Computed values

Formula  Case  Theory  Remark  +3/+1 CTL referenced to the VBM of amorphous La2O3 [eV]
an O vacancy with added F near the interface of amorphous La2O3 on amorphous SiO2  1.8 Å into the amorphous La2O3 from interface 1  r²SCAN  one site in one model; the glass itself may hold the carrier; includes a wider rearrangement of the stack; involves a charge at which the stack's own anions bond to each other; an unsure charge correction; the same calculation in HSE06 missed its lab check  0.69